Calculated properties

the reaction CCHCHCHCCHCHC* → CCHCHCCCHCHC* + H* on Pt(111)
functional: rev-vdW-DF2
d_TS(C-H), breaking bond: 1.50 Å
magnitude of the imaginary vibrational wavenumber at the saddle point, slab kept rigid: 958 1/cm
net Bader charge of the adsorbate at the transition state: -0.24 e
zero-point energy correction to the forward activation energy: -0.17 eV

reaction Mo(CH2CHCH2)Cp(CO)2* → Mo(cyclo[CCHCHCHCH])(CH2CHCH2)(CO)2* + H* on Mo(321) precovered with 1.8 (Cp) per nm², A = 1.67 nm²
functional: rev-vdW-DF2
d_TS(C-H), breaking bond: 1.52 Å
magnitude of the imaginary vibrational wavenumber at the saddle point, slab kept rigid: 1196 1/cm
net Bader charge of the adsorbate at the transition state: -3.58 e
zero-point energy correction to the forward activation energy: -0.19 eV

Cu(dmap)2* → Cu(CH3N(CH3)CH2CH(CH2)O)(dmap)* + H* on the Al-terminated θ-CuAl2(001) slab precovered with 2.7 adsorbed C2H5 per nm², 1.83 nm² cell, dmap: 1-dimethylamino-2-propoxide
functional: rev-vdW-DF2
remark: the surface itself rearranges
d_TS(C-H), breaking bond: 1.64 Å
magnitude of the imaginary vibrational wavenumber at the saddle point, slab kept rigid: 1233 1/cm
net Bader charge of the adsorbate at the transition state: -2.98 e
zero-point energy correction to the forward activation energy: -0.22 eV

CH3CH(CH3)OH* → CH3CH(CH2)OH* + H* on Ru(0001) precovered with 9.8 CO/nm², A = 1.02 nm²
functional: rev-vdW-DF2
d_TS(C-H), breaking bond: 1.57 Å
magnitude of the imaginary vibrational wavenumber at the saddle point, slab kept rigid: 738 1/cm
net Bader charge of the adsorbate at the transition state: 0.08 e
zero-point energy correction to the forward activation energy: -0.15 eV

CH3O* → HCHO* + H* on Rh(100)
functional: rev-vdW-DF2
d_TS(C-H), breaking bond: 1.60 Å
magnitude of the imaginary vibrational wavenumber at the saddle point, slab kept rigid: 716 1/cm
net Bader charge of the adsorbate at the transition state: -0.41 e
zero-point energy correction to the forward activation energy: -0.16 eV

the reaction CH3CH(CH3)CH(CH3)CH3* → CH3CH(CH3)C(CH3)CH3* + H* on Al/Ru-terminated RuAl(110)
functional: rev-vdW-DF2
d_TS(C-H), breaking bond: 1.65 Å
magnitude of the imaginary vibrational wavenumber at the saddle point, slab kept rigid: 902 1/cm
net Bader charge of the adsorbate at the transition state: -0.21 e
zero-point energy correction to the forward activation energy: -0.15 eV

reaction Mo((CH3)3CN)2(N(CH3)2)2* → Mo((CH3)3CN)2(CH3NCH2)(N(CH3)2)* + H* on Mo/Si-terminated tetragonal MoSi2(110)
functional: rev-vdW-DF2
d_TS(C-H), breaking bond: 1.83 Å
magnitude of the imaginary vibrational wavenumber at the saddle point, slab kept rigid: 316 1/cm
net Bader charge of the adsorbate at the transition state: -0.77 e
zero-point energy correction to the forward activation energy: -0.11 eV

conversion of surface-bound cyclo[CH(O)CHCHCHCH] to cyclo[CCHCH(O)CHCH] by O adatoms, with OH* as co-product, on Ir(100)
functional: rev-vdW-DF2
remark: the barrier may be too low, as DFT didn't follow the whole path
d_TS(C-H), breaking bond: 1.64 Å
d_TS(H-O), forming bond: 1.05 Å
magnitude of the imaginary vibrational wavenumber at the saddle point, slab kept rigid: 133 1/cm
net Bader charge of the adsorbate at the transition state: -1.13 e
zero-point energy correction to the forward activation energy: -0.11 eV

reaction Co(acac)3* → Co(CH3C(O)CHC(CH2)O)(acac)2* + H* on Co/Si-terminated CoSi(100) precovered with 1.9 N(CH3)2 per nm², 1.56 nm² cell, acac: acetylacetonate
functional: rev-vdW-DF2
d_TS(C-H), breaking bond: 1.70 Å
magnitude of the imaginary vibrational wavenumber at the saddle point, slab kept rigid: 667 1/cm
net Bader charge of the adsorbate at the transition state: -1.59 e
zero-point energy correction to the forward activation energy: -0.16 eV

CH3NC(CH3)NCH2* → CH3NC(CH3)NCH* + H* on the Al-terminated NiAl(100) surface
functional: rev-vdW-DF2
d_TS(C-H), breaking bond: 1.64 Å
magnitude of the imaginary vibrational wavenumber at the saddle point, slab kept rigid: 697 1/cm
net Bader charge of the adsorbate at the transition state: -3.04 e
zero-point energy correction to the forward activation energy: -0.21 eV